First-principles data

Task: estimate the r2SCAN meta-GGA result for Pt₂RhZn in P4/mmm.
Answer: imaginary part of the dielectric constant due to interband transitions at 3 eV 11 and imaginary part of the dielectric constant due to interband transitions at 5 eV 5.3

Q: What does r2SCAN+rVV10 give for La8AsP3Se4 in R-3m?
A: The plasma energy is 3.78 eV, the square root of the mean-square Fermi velocity is 6.25 ×10⁵ m/s, the interconnect figure of merit ρλ is 22.6 ×10⁻¹⁶ Ω m², the minimum plasma frequency is 3.55 eV, the largest principal plasma frequency is 3.90 eV and the resistivity–mean free path product along the best axis is 21.7 ×10⁻¹⁶ Ω m².

Task: estimate the r2SCAN meta-GGA result for O₅Pd₂Y₂ in P4₂/m.
Answer: shortest Pd–O bond length 2.01 Å and shortest Y–O bond length 2.23 Å

Q: What does r2SCAN with spin–orbit coupling give for CLiNaO₃ in P1?
A: The VB spin splitting is 0.00 meV and the spin splitting Δ_CB is 0.00 meV.

Q: What does r2SCAN meta-GGA give for Ga3Ge in I4/mmm?
A: The wavelength of the reflectance dip is 670 nm and the reflectivity at the dip wavelength is 86 %.

Task: estimate the r2SCAN meta-GGA result for SrMg3Ga in P21/m.
Answer: bare Drude plasma energy 3.49 eV, lowest unscreened intraband plasma energy over electric-field directions 2.92 eV, energy of the lowest plasmon mode 10.98 eV, −Re(ε)/Im(ε) at a wavelength of 633 nm 0.19, solar energy absorption of an opaque layer 35 % and visible transmittance T_vis at a film thickness of 10 nm 18 %

Q: What does r2SCAN meta-GGA give for SrCaPdAu in F-43m?
A: The Pd 4d PDOS per atom integrated over occupied states is 9.7, the E_F-referenced center of mass of the occupied Pd 4d partial DOS is -2.66 eV, the Au 5d PDOS per atom integrated over occupied states is 9.9 and the E_F-referenced center of mass of the occupied Au 5d partial DOS is -4.82 eV.

Q: What does r2SCAN meta-GGA give for K3Cd2Cl2F5 in I4/mmm?
A: The in-plane (ab) hole effective mass is 2.6 m_0 and the hole effective mass along [001] is 11 m_0.